{"compound": "Na2PdAuPb2", "space_group": "F222", "method": "PET-OMat-S (machine-learned potential)", "mixing energy relative to NaAuPb and NaPdPb in the Fmmm structure [meV/atom]": -6.871}